Computed values

Formula & Symmetry & Case & Functional & Remark & Result \\
\hline
hafnium titanium vanadium nitride Hf$_3$TiVN$_5$ & Imm2 & [010] axis strained by +2%, remaining dimensions unchanged & PBEsol & doubtful & average DOS within approximately ±0.2 eV of the Fermi level 0.551 states/eV per atom \\
intermetallic Rh$_3$PtNi$_2$Al$_6$ & P4mm & biaxially strained by -0.75% in the (001) plane & r2SCAN & - & volume 13 Å3/atom \\
GaAl3N4 & P-43m & +1% biaxial strain in the (001) plane & PBE & - & volume 11 Å3/atom \\
TiSi2O6 & C222 & - & PET-OMAD-S (machine-learned potential) & - & volume 16 Å3/atom \\